Computed values

Crystal & Space group & Functional & Mean distance from the Ga site to its 2 nearest neighbours [Å] \\
\hline
AlGaN2 & P21/m & r2SCAN+D3(BJ) & 2.089 \\
Ge2H12Ga2N2 & P21/c, No. 14 & r2SCAN+rVV10 & 1.562 \\